compound  space group  functional  remark  softest optical mode frequency at q = 0 (negative if unstable) [cm⁻¹]
CuAu₃Mn  C2/c, no. 15  SevenNet-0 (machine-learned potential)  doubtful: it relaxed to a cell whose proportions differ from the given one's by over 8%  37.27
Cu₉Pd₂Pt  P4/mmm, no. 123  EAM (force field)  -  67.20